{"formula": "Fe2Rh3Zn", "sg": "#123", "xc": "r2SCAN with spin–orbit coupling", "Fe orbital moment for magnetization along the c axis [Bohr magnetons]": 0.062, "Fe orbital moment for magnetization along the a axis [Bohr magnetons]": 0.058}